Simulation summary

When a neutral Cl atom interacting with a neutral Ag atom in vacuum (lowest electronic state found, spin-unrestricted) is calculated with scalar-relativistic r²SCAN, the number of unpaired electrons (n$_{α}$ − n$_{β}$) at r = 0.25 Å is 0.00, the number of unpaired electrons (n$_{α}$ − n$_{β}$) at r = 0.3 Å is 2, the number of unpaired electrons (n$_{α}$ − n$_{β}$) at r = 0.35 Å is 2, the number of unpaired electrons (n$_{α}$ − n$_{β}$) at r = 0.4 Å is 2, the number of unpaired electrons (n$_{α}$ − n$_{β}$) at r = 0.45 Å is 0.00 and the number of unpaired electrons (n$_{α}$ − n$_{β}$) at r = 0.5 Å is 0.00.
When cyclo[C(CH$_{2}$CH$_{3}$)CH$_{2}$CH$_{2}$CH$_{2}$CH$_{2}$]* → cyclo[C(CH$_{2}$CH$_{3}$)CH$_{2}$CH$_{2}$CH$_{2}$CH]* + H* on the Si-terminated (111) surface of CoSi$_{2}$ is calculated with r²SCAN+rVV10//rev-vdW-DF2 (remark: the same calculation in rev-vdW-DF2 missed its lab check), the E$_{TS}$ − E$_{IS}$, with the adsorbed reactant as initial state is 1.07 eV.
When the reaction Rh(CH2CHCH2)(CH2CHCH)* → Rh(CH2CHCH2)* + CH2CHCH* on Rh(111) is calculated with harmonic transition-state theory on RPBE//rev-vdW-DF2 (remark: the saddle has no imaginary mode on a rigid slab), the log10 k$_{f}$(200 °C) in s⁻¹ is 11.3, the log10 k$_{f}$(300 °C) in s⁻¹ is 11.6, the log10 k$_{f}$(400 °C) in s⁻¹ is 11.9 and the log10(k$_{rev}$/s⁻¹) at 300 °C, per site at unit coverages is 11.6.
We ran rev-vdW-DF2//r²SCAN+rVV10 on the reaction O-H* + HfCp2Me2 → O-Hf(C5H5)2Me* + CH4 (HfCp2Me2 = bis(cyclopentadienyl)dimethylhafnium) at a full inhibitor layer of acetylacetone (enol) (bound by Hacac + OH* → C5H7O2* + H2O; 3.3 per nm²) on amorphous HfO$_{2}$ with 6.7×10¹⁴ OH/cm² (1.19 nm² cell) (remark: not checked against measurements; a surface atom is drawn up, over an unknown barrier; an unconfirmed saddle; one patch of a glass that a learned potential made) and found that its transition-state energy relative to the separated reactants is 1.66 eV, its activation barrier from the adsorbed state is 2.22 eV and its E$_{TS}$(inhibited) − E$_{TS}$(uninhibited), each at its best site is 1.93 eV.
When the gas-phase dissociation Rh(CO)(PF3) → Rh(PF3) + CO is calculated with r²SCAN-D4//ωB97X-D3(BJ) (remark: not checked against measurements), the bond dissociation energy at 0 K is 1.92 eV.
We ran rev-vdW-DF2//r²SCAN+rVV10 on the ligand transfer F* + HCl → Cl* + HF, which hands Cl to a top Mg atom (originally bonded to 5 F) on MgF$_{2}$ (110) (1.58 nm² cell) (remark: not checked against measurements; the ligand ends on another atom) and found that its reaction energy from the separated reactants to the separated products is 0.41 eV.
We ran rev-vdW-DF2 on Ru_Co in FM Co(0001) (site depth 1.9 Å) and found that its vertical position of Ru above the clean surface's outermost atoms is -1.91 Å, its off-centre displacement of the ruthenium atom is 0.03 Å, its distance between Ru and the closest Co atom is 2.47 Å, its net Bader charge of Ru is -0.19 e, its change in the slab's magnetic moment is -1.5 μB and its largest shift in a host atom's position is 0.09 Å.
We ran PBEsol on HSE06 geometries on a vacancy of Ga next to a vacancy of P in zinc-blende GaP (space group F-43m) (charge +2, spin 1, about Cs symmetry, nucleus: P with 4 Ga at 2.36 to 2.37 Å, 3.87 Å from the atom with the most spin) and found that its net unpaired spin inside the atomic Voronoi polyhedron is 0.041 electrons.
When the surface reaction CH$_{2}$OH_ads → CH$_{2}$_ads + OH_ads on NbSi$_{2}$(10-12), Si termination is calculated with rev-vdW-DF2 (remark: not checked against measurements), the reaction energy for separately adsorbed reactants and products is -1.45 eV.
When the reaction O-H* + MoO2Cl2 → O-MoO2Cl* + HCl at a full inhibitor layer of phenol (bound by phenol + OH* → C6H5O* + H2O; 3.6 per nm²), less one molecule per cell, on amorphous Al2O3 with 7.2 OH per nm² (1.11 nm² cell, gas at 10 Pa) is calculated with transition-state theory on r²SCAN+rVV10 (remark: not checked against measurements; one patch of a glass that a learned potential made; the slab has a lower form; with estimated vibrations), the log10 of the net turnover frequency in s⁻¹ at 250 °C, neglecting competing reactions is -0.2, the log10 of the net turnover frequency in s⁻¹ at 400 °C, neglecting competing reactions is -0.4 and the log10 of the net turnover frequency in s⁻¹ at 550 °C, neglecting competing reactions is -0.4.
We ran PBE0-D3(BJ)/SMD//B3LYP-D4 on the aqueous cleavage of the Si-O bond of Si(OPO(OH)2)(OSiH3)2-OSiH3 (a cluster model of SiO2) by OH⁻ (3 further explicit waters, etchant at 1 mol/L, an alternative to the lowest path found, associative path) (remark: this method missed its lab check) and found that its free energy of activation ΔG$_{act}$ (25 °C, max. rise from reactants or any prior minimum) is 52.8 kJ mol⁻¹.
We ran HISS on oxygen interstitial (O_i) in a-In-Ga-Zn-O with In:Ga:Zn = 2:3:1 (at a site where it rests at charge 0 as a peroxide ion, with O bonded to Ga at 1.94 Å, In at 2.25 Å, Ga at 2.29 Å, and O bonded to In at 2.21 Å, In at 2.35 Å) (remark: a learned potential made the glass; not checked against measurements, and a related check on crystals missed; a single hole may be bound too weakly; one site in one model; a lower form of another sort isn't counted) and found that its defect correlation energy U_eff is -1.19 eV.
We ran PBEsol ΔSCF on r²SCAN+rVV10 geometries on a surface Sn atom (bonded to 6 O; 1.2 Å below the surface's top heavy atom; one of 6 alike) of clean rutile SnO$_{2}$(110) (remark: its lab check passed, but had no case like this; its calibration, in a metal, may not carry over) and found that its Sn 3d5/2 XPS binding energy on the vacuum scale with single-line experimental calibration is 492.12 eV.
We ran transition-state theory on r²SCAN-D4//PBE0-D3(BJ) on the gas-phase reaction GaH2(OtBu) → GaH2(OH) + Me2C=CH2 (remark: not checked against measurements) and found that its decadic logarithm of k∞ in s⁻¹ at a temperature of 200 °C is -10.8, its decadic logarithm of k∞ in s⁻¹ at a temperature of 300 °C is -6.5 and its decadic logarithm of k∞ in s⁻¹ at a temperature of 400 °C is -3.4.
When a vacant Ge site near the interface between a pseudomorphic Si$_{0.5}$Ge$_{0.5}$ layer and its Si(001) substrate (7.8 Å into the Si0.5Ge0.5 from interface 1, at a site bonded to 2 Ge + 2 Si) is calculated with HSE06 hybrid DFT (remark: one site in one model), the M$_{tot}$ (spin) for charge state 0 is 0.00 μB and the closest Ge–Ge distance across the vacancy at charge 0 is 2.93 Å.
When the gas-phase dissociative electron attachment e⁻ + i-C3F7OCH3 → (CF3)2CFOCH2 + H⁻ (parent molecule: heptafluoroisopropyl methyl ether) is calculated with B2GP-PLYP-D3(BJ)//ωB97X-D3(BJ) (remark: not checked against measurements), the thermochemical threshold E$_{th}$(0 K) is 3.65 eV.
When H interstitial in amorphous In-Zn-O (In:Zn = 1:5) (150-atom sample no. 4) is calculated with HSE06 (relaxed in HSE06) (remark: a learned potential made the glass; not checked against measurements; the RPA puts such levels lower in energy), the (+1/-1) CTL below the CBM (minimum-energy site for each charge, hydridic H only at -1) is -0.88 eV and the (+1/-1) charge transition level below the conduction band minimum, between the most stable site of each charge state is -0.76 eV.
When the gas-phase dissociative ionization e⁻ + GaCl(NEt2) → GaCl⁺ + NEt2 + 2 e⁻ is calculated with ωB97M-V//ωB97X-D3(BJ) (remark: not checked against measurements), the thermochemical threshold E$_{th}$(0 K) is 10.65 eV.
We ran r²SCAN+rVV10 on m-Hf$_{0.5}$Zr$_{0.5}$O$_{2}$ (space group P21/c) with substitutional Gd at 6.25% and Sc at 6.25% of cation sites plus charge-compensating vacancies at 3.12% of O sites (stress-free, one quasi-random Hf14Zr14Gd2Sc2O62 cell) (remark: not checked against measurements) and found that its min(a$_{pc}$, b$_{pc}$, c$_{pc}$) is 5.169 Å, its pseudocubic lattice parameter b$_{pc}$, with a$_{pc}$ ≤ b$_{pc}$ ≤ c$_{pc}$ is 5.194 Å and its longest edge of the pseudocubic cell is 5.324 Å.
We ran DFT (PBEsol) on an ordered alloy with Ge on 1 of 8 Si sites in Si (space group Fd-3m) (neutral Si7Ge cell of symmetry P-43m, in tension along [111], other stresses relaxed) (remark: not checked against measurements; earlier instabilities weren't tested) and found that its theoretical tensile strength, taken at the first true-stress peak is 19.5 GPa, its engineering strain corresponding to the ideal tensile strength is 18.7 % and its solute-induced relative change in the host's ideal strength in tension is -3.4 %.
We ran PW6B95-D3(BJ)//ωB97X-D3(BJ) on the gas-phase reaction SiCl3(CH2CH2CH3) + SiH(OSiH3)3 → Si(OSiH3)3(SiCl2(CH2CH2CH3)) + HCl (second reactant: a molecular model of a hydride; surface modeled: silica) (remark: not checked against measurements) and found that its molar reaction enthalpy Δ$_{r}$H at T = 298 K is 94.9 kJ mol⁻¹.
When the etch step (*NH)(*O)SiF2 + H2O(g) → (*NH)SiF2(OH) + *OH (H2O breaking the Si-O back bond; once the site has reacted with 1 HF) on NH$_{2}$/OH/NH-terminated a-Si$_{2}$N$_{2}$O (1.7, 3.4 and 3.4 groups/nm², respectively) (at the Si that starts bonded to F at 1.58, F at 1.60, O at 1.62 and N at 1.68 Å, whose 1.62 Å bond breaks, 1.18 nm² cell) is calculated with transition-state theory on HSE06-D3(BJ)//r²SCAN+rVV10 (remark: r2SCAN+rVV10 missed its lab check on barriers; a higher saddle may lie on the way; its edge-sharing tetrahedra may be unusually reactive; one patch of a glass that a learned potential made; one site of one small amorphous model; the surface is metastable, as it has a lower form), the log base 10 of the number of barrier crossings per second per open site from the gas at 25 °C and 1 Torr is -18.4, the log base 10 of the number of barrier crossings per second per open site from the gas at 250 °C and 1 Torr is -9.8, the log base 10 of the number of barrier crossings per second per open site from the gas at 600 °C and 1 Torr is -5.2, the log10 of the rate constant in s⁻¹ for reaction from the adsorbed state at 25 °C is -14.9, the log10 of the rate constant in s⁻¹ for reaction from the adsorbed state at 250 °C is -3.4 and the log10 of the rate constant in s⁻¹ for reaction from the adsorbed state at 600 °C is 2.7.
When an O vacancy (charge +1; the missing O was bonded to 1 Ga and 3 Zn; nearest metals Zn at 1.6 Å, Zn at 1.9 Å, Zn at 2.2 Å, Ga at 3.2 Å and Zn at 3.2 Å) in a-Ga-Zn-O (cation ratio Ga:Zn = 1:2) is calculated with HSE06 hybrid DFT (remark: not checked against measurements; a learned potential made the glass), the E(q) − [E(q+1) + E(q−1)]/2 (positive means charge state q is never stable) is 0.32 eV.
We ran a collision-limit estimate on ωB97M-V//PBE0-D3(BJ) on the gas-phase reaction InMe2(NEtMe) → InMe2 + NEtMe (remark: not checked against measurements) and found that its log10(k∞,max/s⁻¹) at 200 °C is -9.2, its log10(k∞,max/s⁻¹) at 300 °C is -4.2 and its log10(k∞,max/s⁻¹) at 400 °C is -0.6.
We ran DFT (PBEsol) on wurtzite AlN doped with 8.33% B on the cation sites (stress-free, one quasi-random Al44B4N48 cell) and found that its open-circuit longitudinal sound velocity along the c axis is 10.94 km s⁻¹.
We ran ωB97M-V/C-PCM//B3LYP-D4 on the Si-N bond-breaking reaction in wet etching of silicon nitride by aqueous HF plus H3O⁺ (cluster model Si(NH2)3-NHSi(OH)3) (3 additional explicit water molecules, 1 M preassociated etchant, associative pathway) (remark: this method missed its lab check) and found that its Gibbs energy of the eighth transition state relative to the separated reactants (Si-N breaks, 25 °C) is -108.3 kJ/mol and its ΔG of the product complex vs. separated reactants (25 °C) is -198.5 kJ mol⁻¹.
We ran r²SCAN+rVV10 on Sc-doped anatase TiO$_{2}$ with 2 Sc substituting for Ti and 1 oxygen vacancy per 8 formula units (lowest arrangement found, stress-free, space group P1, the ideal anatase cell's axes a ≤ b) (remark: not checked against measurements; the anatase cell is probably only metastable; the anatase cell is partly reconstructed; an anion lies between two sites, so this means little; includes local shifts around the defects) and found that its mean Ti polar displacement ⟨u$_{a}$⟩ is 0.057 Å, its mean Ti polar displacement along the b axis is 0.012 Å, its avg. Ti polar shift ∥ c is 0.085 Å and its ionic polarization calculated from formal charges is 14.5 μC cm⁻².
We ran r2SCAN meta-GGA on hydrogen at an interstitial site (H$_\text{i}$) in β-Si$_{3}$N$_{4}$ (in its lowest form at each charge) (remark: not checked against measurements) and found that its V$_{rel}$ (q = +1, E$_{F}$ = VBM) is 2.0 Å^3, its relaxation volume (charge state +1, electron reservoir at the CBM) is 4.4 Å^3, its change in formation energy per unit tensile biaxial strain in the (001) plane for charge state +1 with the Fermi level at the valence band maximum is -74 meV/% and its strain coefficient of the formation energy for uniaxial stress along [100], tension positive, charge state q = +1, E$_{F}$ = VBM is -21 meV/%.
We ran r²SCAN + SOC on ZrGe2 (space group Cmcm) (r2SCAN structure, axes c < a < b) and found that its ρλ along the a axis at constant λ is 21.1 ×10⁻¹⁶ Ω m², its resistivity–mean free path product for transport along b, constant-λ approximation is 57.1 ×10⁻¹⁶ Ω m², its c-axis ρ₀λ figure of merit in the constant-mean-free-path approximation is 18.7 ×10⁻¹⁶ Ω m² and its ρ·λ (constant-MFP model, with ρ taken as 3/Tr σ) is 25.3 ×10⁻¹⁶ Ω m².
We ran LC-ωPBE-D3(BJ)/SMD//B3LYP-D4 on the cleavage of the Si–O bond in the borosilicate glass model cluster Si(OH)$_{3}$-OB(OH)$_{2}$ by aqueous HF (3 further explicit waters, etchant at 1 mol/L, associative path) (remark: this method missed its lab check; the change with temperature is unreliable) and found that its log10(k$_{Eyring}$/s⁻¹) per bond at 80 °C with 1 mol/L etchant is 1.4.
We ran rev-vdW-DF2 on CH$_{3}$CHCH$_{2}$* dissociation to CH$_{3}$CHCH* + H* on the TiN(100) surface exposing both N and Ti (remark: not checked against measurements) and found that its reaction energy for separately adsorbed reactants and products is 1.08 eV.
We ran CCSD(T)//ωB97X-D3(BJ) on the dissociation of gaseous C$_{3}$F$_{6}$ into C$_{2}$F$_{3}$ and CF$_{3}$ (parent molecule: hexafluoropropene) (remark: not checked against measurements) and found that its bond dissociation energy at 0 K is 4.72 eV.